Calculated properties

GGA-PBEsol gives a Ca$_5$Ga(110) slab (P4/mmm, No. 123) (film 10.6 angstroms in thickness) a surface energy per unit area of 0.56 J/m^2.